Task: estimate the r2SCAN result for TiB2C2 in #58.
Answer: V/N 7.7 Å^3/atom

Task: estimate the r2SCAN result for CoMoN2 in P63/mmc.
Answer: largest atomic magnetic moment 2.26 μB, magnetic polarization J 0.00 T and energy of the lowest non-ferromagnetic order relative to the ferromagnetic state -79 meV per magnetic atom

Q: What does HSE06 give for MnFe3O2(PO4)2 in C2?
A: The average altermagnetic spin splitting (HSE06) is 0.229 eV.

Task: estimate the r2SCAN result for CaIrO3F in Pca21 (no spin).
Answer: V/N 12.2 Å^3/atom